Calculated properties

formula & symmetry & case & theory & remark & result \\
\hline
VAl3 & #139 & off-stoichiometric, +0.2 at.% Al, Strukturbericht D0_22 & RPBE + transition-state theory with r²SCAN vibrations & the same calculation in r2SCAN missed its lab check on diffusion in compounds; a lower path may exist; uses lower magnetic states in which it wasn't relaxed & local Arrhenius slope −kB ∂ln D/∂(1/T) at 300 °C for net-transport, non-tracer D of whole formula units along c 4.42 eV; log10 of the mass-transport (not tracer) diffusion coefficient of whole formula units in cm²/s at 100 °C along the c axis -58.7; log10 of the mass-transport (not tracer) diffusion coefficient of whole formula units in cm²/s at 300 °C along the c axis -37.8; log10 of the mass-transport (not tracer) diffusion coefficient of whole formula units in cm²/s at 400 °C along the c axis -32.1 \\
TiSi & #62 & 0.2 at.% Si-rich & r²SCAN + transition-state theory with r²SCAN vibrations & this method missed its lab check on diffusion in compounds; leaves out a mechanism that could be faster; a lower path may exist & local Arrhenius slope −kB ∂ln D/∂(1/T) at 300 °C for net-transport, non-tracer D of whole formula units along c 4.05 eV; log10 of the mass-transport (not tracer) diffusion coefficient of whole formula units in cm²/s at 100 °C along the c axis -56.3; log10 of the mass-transport (not tracer) diffusion coefficient of whole formula units in cm²/s at 300 °C along the c axis -37.3; log10 of the mass-transport (not tracer) diffusion coefficient of whole formula units in cm²/s at 400 °C along the c axis -32.0; D0,c(formula unit), net transport, not tracer 0.02 cm²/s; c-axis activation volume for net diffusive transport of whole formula units (not tracer diffusion) 0.87 atomic volumes \\
HfSi2 & #63 & 0.2 at.% Hf-rich & RPBE + transition-state theory with r²SCAN vibrations & the same calculation in r2SCAN missed its lab check on diffusion in compounds; a lower path may exist & local Arrhenius slope −kB ∂ln D/∂(1/T) at 300 °C for net-transport, non-tracer D of whole formula units along b 3.38 eV; log10[Df.u. (cm² s⁻¹)] for net mass transport, not tracer diffusion, at 100 °C, ∥ b -51.4; log10[Df.u. (cm² s⁻¹)] for net mass transport, not tracer diffusion, at 300 °C, ∥ b -35.5; log10[Df.u. (cm² s⁻¹)] for net mass transport, not tracer diffusion, at 400 °C, ∥ b -31.1 \\
TiSi2 & #70 & stoichiometric composition, axes labelled so that a < b < c & RPBE + transition-state theory with r²SCAN vibrations & the same calculation in r2SCAN missed its lab check on diffusion in compounds; leaves out a mechanism that could be faster; a lower path may exist & local Arrhenius slope −kB ∂ln D/∂(1/T) at 300 °C for net-transport, non-tracer D of whole formula units along a 4.72 eV; log10[Df.u. (cm² s⁻¹)] for net mass transport, not tracer diffusion, at 100 °C, ∥ a -62.5; log10[Df.u. (cm² s⁻¹)] for net mass transport, not tracer diffusion, at 300 °C, ∥ a -40.4; log10[Df.u. (cm² s⁻¹)] for net mass transport, not tracer diffusion, at 400 °C, ∥ a -34.2 \\
IrSi & #62 & 0.2 at.% Si-rich & RPBE + transition-state theory with r²SCAN vibrations & the same calculation in r2SCAN missed its lab check on diffusion in compounds; the perfect crystal would probably distort at 0 K; a lower path may exist; the crystal distorts easily, so it may depend on the cell; may not be converged with the cell's size & local Arrhenius slope −kB ∂ln D/∂(1/T) at 300 °C for net-transport, non-tracer D of whole formula units along c 2.87 eV; log10 of the mass-transport (not tracer) diffusion coefficient of whole formula units in cm²/s at 100 °C along the c axis -43.1; log10 of the mass-transport (not tracer) diffusion coefficient of whole formula units in cm²/s at 300 °C along the c axis -29.5; log10 of the mass-transport (not tracer) diffusion coefficient of whole formula units in cm²/s at 400 °C along the c axis -25.8 \\
RhSi & #62 & 0.2 at.% Rh-rich & RPBE + transition-state theory with r²SCAN vibrations & the same calculation in r2SCAN missed its lab check on diffusion in compounds; a lower path may exist & local Arrhenius slope −kB ∂ln D/∂(1/T) at 300 °C for net-transport, non-tracer D of whole formula units along c 2.03 eV; log10 of the mass-transport (not tracer) diffusion coefficient of whole formula units in cm²/s at 100 °C along the c axis -30.8; log10 of the mass-transport (not tracer) diffusion coefficient of whole formula units in cm²/s at 300 °C along the c axis -21.2; log10 of the mass-transport (not tracer) diffusion coefficient of whole formula units in cm²/s at 400 °C along the c axis -18.6 \\
ZrSi2 & #63 & stoichiometric compound & RPBE + transition-state theory with r²SCAN vibrations & the same calculation in r2SCAN missed its lab check on diffusion in compounds; a lower path may exist & local Arrhenius slope −kB ∂ln D/∂(1/T) at 300 °C for net-transport, non-tracer D of whole formula units along c 4.33 eV; log10 of the mass-transport (not tracer) diffusion coefficient of whole formula units in cm²/s at 100 °C along the c axis -57.4; log10 of the mass-transport (not tracer) diffusion coefficient of whole formula units in cm²/s at 300 °C along the c axis -37.0; log10 of the mass-transport (not tracer) diffusion coefficient of whole formula units in cm²/s at 400 °C along the c axis -31.3 \\
AlSc & #221 & 0.2 at.% Sc-rich & r²SCAN + transition-state theory with r²SCAN vibrations & this method missed its lab check on diffusion in compounds; a lower path may exist & activation energy for net-transport (non-tracer) diffusion of whole formula units at 300 °C 2.65 eV; log10 of the mass-transport (not tracer) diffusion coefficient of whole formula units in cm²/s at 100 °C -35.9; log10 of the mass-transport (not tracer) diffusion coefficient of whole formula units in cm²/s at 300 °C -23.4; log10 of the mass-transport (not tracer) diffusion coefficient of whole formula units in cm²/s at 400 °C -20.0; pre-exponential factor of the net-transport (non-tracer) diffusion coefficient of whole formula units 0.7 cm²/s; activation volume ΔV* of the net-transport diffusion coefficient of complete formula units (not a tracer coefficient) 1.16 atomic volumes \\
W5Si3 & #140 & stoichiometric compound & RPBE + transition-state theory with r²SCAN vibrations & the same calculation in r2SCAN missed its lab check on diffusion in compounds; leaves out a mechanism that could be faster; a lower path may exist & local Arrhenius slope −kB ∂ln D/∂(1/T) at 300 °C for net-transport, non-tracer D of whole formula units within the basal plane 6.03 eV; log10 D of whole formula units (D in cm²/s, net transport, not tracer) at 100 °C, perpendicular to the c axis -78.0; log10 D of whole formula units (D in cm²/s, net transport, not tracer) at 300 °C, perpendicular to the c axis -49.8; log10 D of whole formula units (D in cm²/s, net transport, not tracer) at 400 °C, perpendicular to the c axis -42.0 \\
VSi2 & P6222 & stoichiometric crystal & r²SCAN + transition-state theory with r²SCAN vibrations & this method missed its lab check on diffusion in compounds; leaves out a mechanism that could be faster; a lower path may exist; uses lower magnetic states in which it wasn't relaxed & local Arrhenius slope −kB ∂ln D/∂(1/T) at 300 °C for net-transport, non-tracer D of whole formula units within the basal plane 6.85 eV; log10 D of whole formula units (D in cm²/s, net transport, not tracer) at 100 °C, perpendicular to the c axis -90.8; log10 D of whole formula units (D in cm²/s, net transport, not tracer) at 300 °C, perpendicular to the c axis -58.5; log10 D of whole formula units (D in cm²/s, net transport, not tracer) at 400 °C, perpendicular to the c axis -49.6; in-plane (basal) D0 of the net-transport diffusivity of complete formula units, not tracer 50 cm²/s; ΔV* of the net-transport diffusivity of whole formula units (not tracer), in the basal plane 1.34 atomic volumes \\
AlAu & #11 & Au excess of 0.2 at.%, monoclinic cell setting with β = 92° & PBEsol + transition-state theory with r²SCAN vibrations & the same calculation in r2SCAN missed its lab check on diffusion in compounds; a lower path may exist & local Arrhenius slope −kB ∂ln D/∂(1/T) at 300 °C for net-transport, non-tracer D of whole formula units along b 1.10 eV; log10[Df.u. (cm² s⁻¹)] for net mass transport, not tracer diffusion, at 100 °C, ∥ b -19.9; log10[Df.u. (cm² s⁻¹)] for net mass transport, not tracer diffusion, at 300 °C, ∥ b -14.8; log10[Df.u. (cm² s⁻¹)] for net mass transport, not tracer diffusion, at 400 °C, ∥ b -13.3 \\
Zr2Si & #140 & stoichiometric compound & PBEsol + transition-state theory with r²SCAN vibrations & the same calculation in r2SCAN missed its lab check on diffusion in compounds; a lower path may exist & local Arrhenius slope −kB ∂ln D/∂(1/T) at 300 °C for net-transport, non-tracer D of whole formula units within the basal plane 5.52 eV; log10 D of whole formula units (D in cm²/s, net transport, not tracer) at 100 °C, perpendicular to the c axis -74.4; log10 D of whole formula units (D in cm²/s, net transport, not tracer) at 300 °C, perpendicular to the c axis -48.4; log10 D of whole formula units (D in cm²/s, net transport, not tracer) at 400 °C, perpendicular to the c axis -41.2 \\